First-principles data

crystal & symmetry & case & functional & remark & result \\
\hline
bare α-Al2O3(1-102) & - & ordered monolayer of the thiol C18H38S (R-SH → RS* + H*, R = octadecyl, H* on a surface anion), 2.74 molecules per nm², 2 per cell & rev-vdW-DF2 & this kind of calculation missed its lab check & adlayer thickness from the outermost atom of the uncoated surface to that of the adsorbates, disregarding hydrogen 13.1 Å \\
luzonite Ga3AlAs4 & P-43m & Ni on Al's site, an ordered alloy, in the growth that favours it most, with chemical potentials relative to the elements of -0.36 eV for Ni and -1.02 eV for Al & r2SCAN with HSE06 band edges & not converged with the cell's size; not checked against measurements & defect formation energy at the valence band maximum (q = +1) 1.66 eV \\
Si & Fd-3m & W dopant on the Si lattice site at the Shockley partial with 90° between its line and Burgers vector, Burgers vector 1/6⟨112⟩, line along ⟨110⟩, glide plane (111), core structure: glide set, with the single-period reconstruction, one defect per 15.4 Å of line & r²SCAN & this method missed its lab check; the clean core has a lower form, which was corrected for & binding energy to the dislocation (positive = attractive) at a Fermi level 0.08 eV above the VBM 1.22 eV; binding energy to the dislocation (positive = attractive) at a Fermi level 0.59 eV above the VBM 1.37 eV \\
aqueous cleavage of the Si-O bond of Si(OH)2-O in the ring Si(OH)2O(SiH2O)2 (a cluster model of strained SiO2) by OH⁻ with N(CH3)4⁺ & - & associative reaction path, 1 M etchant as a preformed complex, 3 added explicit waters & LC-ωPBE-D3(BJ)/SMD//B3LYP-D4 & this method missed its lab check & G(reactant complex) − G(separated reactants) at 25 °C -22.1 kJ mol⁻¹; Gibbs free energy of the first transition state (Si-O bond formation and 2 H transfers) relative to the separated reactants at 25 °C 33.3 kJ mol⁻¹; Gibbs energy of the addition intermediate at 25 °C measured from the isolated reactants -10.3 kJ mol⁻¹; G_rel(TS2) at 25 °C (Si–O bond rupture, isolated reactants = 0) 15.0 kJ mol⁻¹; G_rel of the product complex (25 °C, reference: infinitely separated reactants) -31.7 kJ mol⁻¹ \\
otherwise H-covered InN(0001) & - & reaction NH2* + H* → NH3(g) (recombinative desorption) at two neighbouring top atoms (In-NH2 and In-H), H on three top atoms in four, 1.30 nm² cell & transition-state theory on HSE06-D3(BJ)//r2SCAN+rVV10 & r2SCAN+rVV10 missed its lab check on barriers; the surface rearranged as it relaxed & log10 of k in 1/s for the activated step at a temperature of 400 °C 3.7; log10 of k in 1/s for the activated step at a temperature of 550 °C 5.6; log10 of k in 1/s for the activated step at a temperature of 700 °C 6.9 \\
In-Ga-Zn oxide (amorphous, 5:1:3 metal atomic ratio) & - & O atom (bonded to 3 In and 1 Zn; 3.92 Å from the defect) at an O vacancy with one H 2.4 Å away (charge -1; as H on metal; the missing O was bonded to 2 In, 1 Ga and 1 Zn; the metals nearest to the vacant site are In at 1.5 Å, In at 1.8 Å, Zn at 2.6 Å, Ga at 2.9 Å and Zn at 3.7 Å) & HSE06 on r2SCAN geometries & such values missed their lab check; a learned potential made the glass; it may ionize in a larger cell; metals trap two of the electrons, and in HSE06 such forms are almost never as stable as charge +1 & ¹⁷O QCC (C_Q) -1.82 MHz \\
loss of one H atom from adsorbed CH3CH2OH to the Mo(110) surface, leaving CH3CHOH* and H*, at a chlorine precoverage of 8.9 atoms per nm² & - & 1.12 nm² surface supercell & r2SCAN+rVV10//rev-vdW-DF2 & the same calculation in rev-vdW-DF2 missed its lab check on clean surfaces' barriers; the layer rearranges into a higher form than its reference, and a lower one may exist; only an estimate, as no saddle converged & activation energy from the adsorbed reactant 1.50 eV; E_TS relative to the gas-phase reactant 1.19 eV \\
monoclinic HfO2 & - & substitutional Sr impurity at the Hf site complexed with Cu at an interstitial site, charge +1, atom: Cu with 4 O at 1.82 to 1.84 Å and 2 Hf at 2.58 Å, part of the defect & r²SCAN & - & ground-state q_Bader(Cu) 1.12 e \\